Simulation summary

Crystal & Symmetry & Theory & Result \\
\hline
Li3Y3FeGe2 & P-62m, no. 189 & PBE & density ρ 4.38 g/cc; formation energy with respect to competing phases 176 meV atom⁻¹; cohesive energy (E_coh) 3.64 eV atom⁻¹; Fermi-level density of states 0.73 per eV per atom \\
SF4 (sulfur tetrafluoride) & I-43m, no. 217 & r2SCAN+D4 & density ρ 2.37 g/cc; formation energy with respect to competing phases 133 meV atom⁻¹ \\
SrLaTiO4 & P4/nmm, no. 129 & r2SCAN & density ρ 5.82 g/cc; formation energy with respect to competing phases 31 meV atom⁻¹; cohesive energy (E_coh) 6.48 eV atom⁻¹; Fermi-level density of states 0.26 per eV per atom \\
GdScAu2 & Fm-3m, no. 225 & r2SCAN & density ρ 11.43 g/cc; formation energy with respect to competing phases 64 meV atom⁻¹; cohesive energy (E_coh) 4.53 eV atom⁻¹; Fermi-level density of states 0.54 per eV per atom \\